DFT results

r2SCAN gives the (10-10) surface plane of PtRh (space group R-3m, No. 166) (5.5 Å film) a surface energy of 2.2 J/m².
PBE+D3(BJ) gives BiSbSe3 (space group R3m, No. 160) (remark: without LO-TO splitting) a highest-frequency Γ mode without LO–TO splitting of 194 cm-1.
optB88-vdW gives substitutional indium on the aluminum site (In(Al)) (next to 9 Al and 5 Ru) in Al3Ru2 (space group I4/mmm, No. 139) (1 in 27) a density of states within about 0.4 eV of the Fermi energy of 0.323 states/eV per atom.
r2SCAN+SOC gives the (11-20) surface plane of Mo2WC3 (space group P-6m2, No. 187) (7.2 Å film) (remark: doubtful) a density of states within about 0.2 eV of the Fermi energy of 0.354 states/eV per atom.
WC predicts that SiC7 (space group P-43m, No. 215) has a Voigt–Reuss–Hill shear modulus of 337.0 GPa, a VRH Young's modulus of 758.7 GPa, an enthalpy of mixing ΔH_mix with respect to pure Fd-3m carbon and Fd-3m silicon of 406.8 meV atom⁻¹, a ν_VRH of 0.126, an empirically estimated Vickers hardness of 50.89 GPa and a polycrystalline longitudinal elastic wave velocity v_l of 15.32 km s⁻¹.
PBEsol gives Sn substituting for P (site 2 of 3) in Pt4P7Sb (space group R3) (14.3% Sn) a cell length a of 8.338 Å, a unit-cell parameter c of 10.09 Å, a doped-site bond distance d_avg, averaged over the 4 nearest neighbours of 2.569 Å and a per-atom volume change ΔV/V_0 of 5.532 %.
PW91 predicts that Bi substituting for Ge (site 1 of 3) in Ge3Si5 (space group P1) (1 in 12) (remark: doubtful: it includes the strain energy of another functional's geometry) has a substitutional energy of 1.6 eV.
PBEsol predicts that a nanosheet of Mo3TaSe8 has a density of states within about 0.4 eV of the Fermi energy of 0.386 states/eV per atom.
PBE predicts that substitutional antimony on the titanium site (Sb(Ti)) in PtTiSe4 (space group P-3m1, No. 164) (1 in 4) has a density of states within about 0.4 eV of the Fermi energy of 0.242 states/eV per atom.
PBE gives Hf2SnSiO8 (space group I-4m2) (remark: doubtful) a Voigt–Reuss–Hill shear modulus of 64.76 GPa, a ν_VRH of 0.349, a polycrystalline longitudinal elastic wave velocity v_l of 6.263 km s⁻¹, a transverse wave speed c_T in a polycrystalline solid of 3.015 km s⁻¹ and an elastic Debye temperature θ_D of 437.5 K.
MACE-MPA-0 (machine-learned potential) predicts that NiCuAl (space group I4mm) has an elastic stiffness constant C44 of 101.8 GPa and a ν_VRH of 0.381.
PBE gives the (100) surface plane of FeLiAs (space group P4/nmm, No. 129) (3.8 Å film) an average distance from each atom to its closest neighbor of 2.436 Å, a film thickness (nucleus to nucleus) of 2.209 Å and a minimum atomic pair distance r_min of 2.363 Å.